SrSn2As2 in R-3m, (0001) surface by r²SCAN => surface energy per unit area 0.20 J/m2
anatase (titanium(IV) oxide) by r2SCAN+rVV10 => density 3.91 g/cm³, energy relative to competing phases 7 meV/atom, cohesive energy per atom 6.91 eV/atom; vs lab value: density 3.895 g/cm³ (anatase, from unit cell), cohesive energy 6.5625 eV per atom (anatase, 0 K)
SrTiN2 in P4/nmm by r²SCAN => formation energy -1.62 eV/atom
BaSc2TeSe2S in Cmcm by r²SCAN => modulus of rigidity (G) 33 GPa, modulus of elasticity 83 GPa
Ta3Pt3WSe6S8 in P312 by r²SCAN => net spin moment 0.00 μB per atom
ordered Cd0.2Zn0.8S in I-4 by r2SCAN+rVV10 => formation energy -0.93 eV/atom
PtBe in P213, (201) surface by r²SCAN => WF 5.04 eV
ordered Hf0.25Ti0.75O2 in Cm by r2SCAN+rVV10 => modulus of rigidity (G) 61 GPa, modulus of elasticity 165 GPa